Computed values

compound; symmetry; functional; centre wavenumber of the strongest Raman band [1/cm]; area percentage of the strongest Raman peak; Raman efficiency dS/dΩ of the most intense line [×10⁻⁹ per cm per sr]; combined scattering efficiency of all Raman-active modes [×10⁻⁹ per cm per sr]; mean optical dielectric constant
AgMgInF6; No. 102; r²SCAN; 521; 43; 30; 69; 2.34